Calculated properties

We ran BLYP on the (11-20) Ba2Ga3Si surface (P-6m2) (thickness t = 8.6 Å) and found that its density of states within about 0.2 eV of the Fermi energy is 0.580 states/eV per atom.
When a neutral Rh-on-In antisite in IrRhIn2 (P4/mmm) (32-atom cell) is calculated with DFT-r2SCAN, the average outward movement of the atoms coordinating the defect site is -0.027 angstrom and the largest displacement of a host atom is 0.107 angstrom.
When a Cd-on-Hf substitution in rocksalt HfN (x_Cd = 6.25%) is calculated with DFT-HSE06, the density of states within about 0.4 eV of the Fermi energy is 0.242 states/eV per atom.
When the (110) surface of PtAg2Cu3 (Pmmm) (8.8 Å film) is calculated with DFT-HSE06, the density of states within about 0.2 eV of the Fermi energy is 0.272 states/eV per atom.